Computed values

C16H28N2NiO10S4 [#2] / r²SCAN+rVV10 / avg. Bader vol. (N) 10.3 Å^3 / avg. Bader vol. (H) 4.6 Å^3 / avg. Bader vol. (Ni) 13.8 Å^3 / avg. Bader vol. (C) 7.2 Å^3 / avg. Bader vol. (O) 17.5 Å^3 / avg. Bader vol. (S) 27.1 Å^3